Computed values

Q: What does DFT (PBEsol) give for As1 K1 Sn1 (P3m1)?
A: The elastic constant C13 is 14.49 GPa, the elastic constant C33 is 38.48 GPa, the elastic constant C44 is 12.48 GPa, the Poisson's ratio (Hill average) is 0.263, the longitudinal speed of sound in a polycrystal is 3.389 km/s and the transverse speed of sound in a polycrystal is 1.921 km/s.